Formula  Space group  Case  Functional  Remark  Bulk modulus [GPa]
vanadium gallium sulfide V2GaS4  #227  -  DFT-PBEsol  not the ground state  90
Mo3Co2Cu3  R32  -  DFT-r2SCAN  doubtful: a missing or small moment may come from starting with too little spin, or none  207
Y2TaAs3O  #71  -  SevenNet-0 (machine-learned potential)  -  93
Zr-Ga compound ZrGa6  #225  -  DFT-HSE06  -  78
Co-Pt compound Co3Pt5  #123  -  MACE-MPA-0 (machine-learned potential)  -  248
In2GeF6  #12  -  PET-OMat-S (machine-learned potential)  -  16
SrCa3Au4  P3m1  -  DFT-PBEsol  -  29
HfFePtSi2  I-4m2  -  DFT-r2SCAN  -  209
zirconium tin nitride Zr5SnN8  #216  -  PET-OMAD-S (machine-learned potential)  -  199
magnesium actinium oxide MgAc2O4  #139  -  SevenNet-0 (machine-learned potential)  -  125
PtSe2O8  #12  -  r2SCAN+rVV10  -  26
hafnium zirconium sulfide HfZr2S6  #162  -  r2SCAN+D3(BJ)  -  39
La-Ru-Sn compound La3Ru2Sn3  #12  -  DFT-PBEsol  -  74
rubidium potassium sodium phosphide RbKNaP  #186  -  DFT-PBEsol  -  17
scandium nickel sulfide Sc2Ni2S7  #227  -  PET-OMAD-S (machine-learned potential)  -  107
calcium bismuth sulfide CaBi2S4  #166  -  DFT (LDA)  -  56
Cs2NaNbOH5  #107  -  SevenNet-0 (machine-learned potential)  -  12
Co-Cu-Ti compound Co5CuTi6  #65  on the lattice of Co5CuAl6  DFT-PBEsol  -  286
iron zinc tin oxide FeZnSn2O6  #146  -  PET-OMat-S (machine-learned potential)  -  140
CoNiCu3  Fmm2  Fmm2 order  PET-OMat-S (machine-learned potential)  -  160
nickel palladium germanide Ni5PdGe3  #38  -  MACE-MPA-0 (machine-learned potential)  doubtful: it relaxed to a cell whose proportions differ from the given one's by over 8%  151
calcium gold oxide CaAuO2  #65  -  SevenNet-0 (machine-learned potential)  -  96
WMoCo8Al2  P3m1  -  DFT-PBEsol  -  251
Ag-Zr compound Ag8Zr  #139  -  DFT-r2SCAN  -  104
Pb3Sn3Se4Te2  C2/m  -  PET-OMAD-S (machine-learned potential)  -  47
Sr-Pt-Cu-Zn compound SrPtCuZn  #160  -  DFT-HSE06  -  60
Pt5Ga3  Pbam  -  PET-OMAD-S (machine-learned potential)  -  192
Ba-Cd-In compound BaCdIn  #12  -  PET-OMat-S (machine-learned potential)  -  27
ytterbium iron hydride Yb2FeH6  #225  -  DFT-PBEsol  -  72
Zr-Fe-Pd compound ZrFePd2  #139  -  EAM (force field)  -  181
molybdenum selenide Mo3Se4  #166  -  rVV10  not the ground state  53
magnesium tin bromide MgSn2Br6  #12  -  r2SCAN+rVV10  -  19